DFT results

| Formula | System | Theory | Remark | Equilibrium trap charge state with EF at Ev of a-HfO2 [e] | Stable charge state at the CBM of amorphous HfO2 [e] |
|---|---|---|---|---|---|
| V_O with added Cl near the a-HfO2/a-SiO2 interface | 5.5 Å into the amorphous HfO2 from interface 1 | HSE06 | one site in one model; shallow levels aren't counted; includes a wider rearrangement of the stack; its depth differs with its charge | 3 | -1 |